Task: estimate the optB88-vdW//rev-vdW-DF2 result for the elementary reaction SiHCl3* → SiHCl2* + Cl* on the Si-terminated (111) surface of C54-phase TiSi2 at a preadsorbed I coverage of 5.9 nm⁻² (simulation cell of 1.36 nm² in the surface plane) (remark: the same calculation in rev-vdW-DF2 missed its lab check on clean surfaces' barriers; the layer has a lower arrangement that the search missed; the surface itself rearranges; only an estimate, as no saddle converged).
Answer: barrier height from the adsorbed reactant to the transition state 1.88 eV and E_TS − E(gas-phase reactant) 1.37 eV

Task: estimate the optB88-vdW//rev-vdW-DF2 result for the reaction Cu(acac)* → Cu* + acac* on Al/Cu-terminated η2-CuAl(001) (axes b < c < a) (acac: acetylacetonate) (remark: the same calculation in rev-vdW-DF2 missed its lab check).
Answer: barrier height from the adsorbed reactant to the transition state 0.62 eV

Q: What does optB88-vdW//rev-vdW-DF2 give for the elementary step Mo(HI)(NH)I* → Mo(NH)I* + HI* on the Mo/N termination of β-Mo2N(001) (remark: the same calculation in rev-vdW-DF2 missed its lab check; the program warned about an electronic state)?
A: The barrier height from the adsorbed reactant to the transition state is 0.03 eV.

Task: estimate the rev-vdW-DF2 result for CF2C(O)CC(CF3)O* → CF3C(O)CC(CF)O* + F* on Al/Cu-terminated θ-CuAl2(101) (remark: this method missed its lab check; the surface itself rearranges).
Answer: barrier height from the adsorbed reactant to the transition state 0.51 eV

Q: What does optB88-vdW//rev-vdW-DF2 give for the dissociation of Si3H8* into SiH3SiH2* and SiH3* on the Si-terminated NbSi2(10-12) slab precovered by N(CH3)2 at 3.9 per nm² (simulation cell of 1.53 nm² in the surface plane) (remark: the same calculation in rev-vdW-DF2 missed its lab check on clean surfaces' barriers; an adsorbed state may be short-lived; it may split as it lands; the surface itself rearranges; the layer rearranges into a higher form than its reference, and a lower one may exist; only an estimate, as no saddle converged)?
A: The barrier height from the adsorbed reactant to the transition state is 1.23 eV.

Q: What does optB88-vdW//rev-vdW-DF2 give for SiH3CH3(ads) → CH3(ads) + SiH3(ads) on HfSi(210) (Si termination, cell axes b < c < a) (remark: the same calculation in rev-vdW-DF2 missed its lab check)?
A: The barrier height from the adsorbed reactant to the transition state is 1.18 eV and the E_TS − E(gas-phase reactant) is -0.02 eV.

Task: estimate the rev-vdW-DF2 result for the dissociation CH3OH* → CH2OH* + H* on the Mo(110) surface precovered with 1.1 toluene molecules per nm² (simulation cell of 1.75 nm² in the surface plane) (remark: this method missed its lab check on clean surfaces' barriers).
Answer: barrier height from the adsorbed reactant to the transition state 0.68 eV and transition-state energy relative to the separately adsorbed products 1.11 eV

Q: What does optB88-vdW//rev-vdW-DF2 give for CH2CH(O)CCH* dissociation to CHCCH(CH)O* + H* at the (100) surface of rhodium (remark: the same calculation in rev-vdW-DF2 missed its lab check)?
A: The barrier height from the adsorbed reactant to the transition state is 0.56 eV.

Q: What does rev-vdW-DF2 give for H loss from SiH3CH3* to give SiH2CH3* and H* on the Si-terminated (110) facet of Mo3Si already carrying 17.0 O adatoms per nm² (simulation cell of 1.35 nm² in the surface plane) (remark: this method missed its lab check on clean surfaces' barriers; the surface itself rearranges; the layer rearranges into a lower form than its reference; it may split as it lands; the layer has a lower arrangement that the search missed; counts from the reactant's rearranged layer; the top may be too high, as its layer is in a higher form than the reactant's; the search may have missed a lower arrangement of the layer; may include a further rebuilding of the surface)?
A: The barrier height from the adsorbed reactant to the transition state is 0.97 eV.

Task: estimate the RPBE//rev-vdW-DF2 result for the reaction Ni(EtCp)* → Ni(cyclo[C(CHCH3)CHCHCHCH])* + H* on Ni/Si-terminated NiSi(010) (axes b < a < c) (remark: the barrier may be too low, as DFT didn't follow the whole path).
Answer: barrier height from the adsorbed reactant to the transition state 0.91 eV

Q: What does RPBE//rev-vdW-DF2 give for the reaction cyclo[CH(SiI3)CHCHCHCH]* → (Cp)* + SiI3* on Co/Si-terminated CoSi2(110)?
A: The barrier height from the adsorbed reactant to the transition state is 0.94 eV and the E_TS − E(gas-phase reactant) is 1.01 eV.

Task: estimate the r²SCAN+rVV10//rev-vdW-DF2 result for H abstraction from HCOOH* to give COOH* and H* on Ru(10-15) bearing 1.8 PhEt per nm² (1.69 nm² cell, PhEt: ethylbenzene) (remark: the same calculation in rev-vdW-DF2 missed its lab check on clean surfaces' barriers; an adsorbed state may be short-lived; the saddle is mainly another motion than the bond's breaking).
Answer: barrier height from the adsorbed reactant to the transition state 0.23 eV

Task: estimate the optB88-vdW//rev-vdW-DF2 result for the reaction WO2Cl2* → WO2Cl* + Cl* on Si-terminated tetragonal WSi2(112) precovered with 12.9 O per nm² (1.24 nm² cell) (remark: the same calculation in rev-vdW-DF2 missed its lab check on clean surfaces' barriers; the surface itself rearranges; an adsorbed state may be short-lived; it may split as it lands; may include a further rebuilding of the surface).
Answer: barrier height from the adsorbed reactant to the transition state 0.97 eV

Q: What does RPBE//rev-vdW-DF2 give for the reaction Hf(NH3)Cl* → Hf(HCl)(NH2)* on Hf/N-terminated HfN(100) (remark: the path's real top is probably higher; probably too high; only an estimate, as no saddle converged; a reactant or product has no intact minimum)?
A: The barrier height from the adsorbed reactant to the transition state is 1.75 eV.

Task: estimate the rev-vdW-DF2 result for AlH(CH2CHCH2)* → Al(CH2CHCH2)* + H* on the Al-terminated NiAl(100) surface (remark: this method missed its lab check).
Answer: barrier height from the adsorbed reactant to the transition state 0.43 eV

Q: What does rev-vdW-DF2 give for the reaction Ru(acac)2(CO)2* → Ru(acac)(CO)2* + acac* on Al-terminated RuAl(100) precovered with 22.3 Ru per nm² (1.61 nm² cell, acac: acetylacetonate) (remark: this method missed its lab check on clean surfaces' barriers; the program warned about an electronic state; the search may have missed a lower arrangement of the layer; DFT didn't follow the whole path)?
A: The barrier height from the adsorbed reactant to the transition state is 0.50 eV and the E_TS − E(gas-phase reactant) is -4.67 eV.

Q: What does optB88-vdW//rev-vdW-DF2 give for the reaction Ir(C2H4)2(acac)* → Ir(CH3C(O)CHC(CH2)O)(C2H4)2* + H* on Ir(100) (acac: acetylacetonate) (remark: the same calculation in rev-vdW-DF2 missed its lab check; it probably has a faster way to split)?
A: The barrier height from the adsorbed reactant to the transition state is 0.69 eV and the E_TS − E(gas-phase reactant) is -2.77 eV.

Task: estimate the optB88-vdW//rev-vdW-DF2 result for the Rh(CH2CHCH2)(CO)2* → Rh(CH2CCH2)(CO)2* + H* elementary reaction on Si-terminated MnP-type RhSi ((011) facet, axes b < a < c) with an Rh precoverage of 20.2 per nm² (simulation cell of 1.58 nm² in the surface plane) (remark: the same calculation in rev-vdW-DF2 missed its lab check on clean surfaces' barriers; an adsorbed state may be short-lived; it may split as it lands; the surface itself rearranges).
Answer: barrier height from the adsorbed reactant to the transition state 0.91 eV

Q: What does optB88-vdW//rev-vdW-DF2 give for the reaction Zr(C2H5)CpCl2* → Zr(C2H4)CpCl2* + H* on Al-terminated D023-ZrAl3(110) (remark: the same calculation in rev-vdW-DF2 missed its lab check; a bond is so stretched that an adsorbate may be little more than its pieces; the barrier may be too low, as DFT didn't follow the whole path; the barrier may be far too high, as the path may not begin at the reactant's lowest pose)?
A: The barrier height from the adsorbed reactant to the transition state is 0.92 eV.

Task: estimate the rev-vdW-DF2 result for the elementary step CCHCHCHCCHCHC* + * → CHCHCCHCHCHC* + C* on Pt(111) (remark: this method missed its lab check).
Answer: barrier height from the adsorbed reactant to the transition state 1.38 eV

Task: estimate the optB88-vdW//rev-vdW-DF2 result for the reaction CoCp2* → Co(Cp)* + (Cp)* on Co/Si-terminated CoSi(100) (remark: the same calculation in rev-vdW-DF2 missed its lab check; the path may rise further; only an estimate, as no saddle converged).
Answer: barrier height from the adsorbed reactant to the transition state 1.21 eV and E_TS − E(gas-phase reactant) -0.20 eV

Task: estimate the RPBE//rev-vdW-DF2 result for dissociation of adsorbed RuO4 into RuO3* and O* on the Ru/Si-terminated (110) surface of CsCl-type RuSi at an O precoverage of 12.3 nm⁻² (simulation cell of 0.97 nm² in the surface plane) (remark: the surface itself rearranges; the layer rearranges into a higher form than its reference, and a lower one may exist; an adsorbed state may be short-lived; the layer has a lower arrangement that the search missed; the barrier may be too high, as the path starts above the reactants' lowest state; the search may have missed a lower arrangement of the layer; may include a further rebuilding of the surface; an earlier saddle may be higher).
Answer: barrier height from the adsorbed reactant to the transition state 0.60 eV

Q: What does RPBE//rev-vdW-DF2 give for MoO2Cl2* dissociation into MoO2Cl* and Cl* on the Si-terminated (112) surface of tetragonal MoSi2 with 7.3 preadsorbed H atoms per nm² (simulation cell of 1.24 nm² in the surface plane) (remark: the surface itself rearranges; the layer rearranges into a higher form than its reference, and a lower one may exist; an adsorbed state may be short-lived; it may split as it lands)?
A: The barrier height from the adsorbed reactant to the transition state is 0.14 eV.

Q: What does RPBE//rev-vdW-DF2 give for CH3N(CH2)CH3* → CH3N(CH2)CH2* + H* on the Al-terminated Ni2Al3(10-11) surface?
A: The barrier height from the adsorbed reactant to the transition state is 1.49 eV.

Task: estimate the rev-vdW-DF2 result for the reaction TiCpCl3* → TiCl3* + (Cp)* on Al-terminated Al3Ti(110) precovered with 7.1 CH3 per nm² (simulation cell of 1.4 nm² in the surface plane) (remark: this method missed its lab check on clean surfaces' barriers; an adsorbed state may be short-lived; the layer has a lower arrangement that the search missed; the program warned about an electronic state; the layer rearranges into a lower form than its reference; the search may have missed a lower arrangement of the layer; the layer is metastable; only an estimate, as no saddle converged).
Answer: barrier height from the adsorbed reactant to the transition state 3.58 eV

Q: What does rev-vdW-DF2 give for the reaction NiCp(NO)* → Ni(NO)* + (Cp)* on Si-terminated NiSi2(111) precovered with 7.8 Cl per nm² (simulation cell of 1.15 nm² in the surface plane) (remark: this method missed its lab check on clean surfaces' barriers; an adsorbed state may be short-lived; the surface itself rearranges; the layer rearranges into a higher form than its reference, and a lower one may exist; only an estimate, as no saddle converged)?
A: The barrier height from the adsorbed reactant to the transition state is 1.06 eV.

Q: What does r²SCAN+rVV10//rev-vdW-DF2 give for Ta(CH3O)5(NH2)* → Ta(CH3O)5(NH)* + H* on the N-terminated ε-TaN(10-11) surface (remark: the same calculation in rev-vdW-DF2 missed its lab check)?
A: The barrier height from the adsorbed reactant to the transition state is 1.29 eV.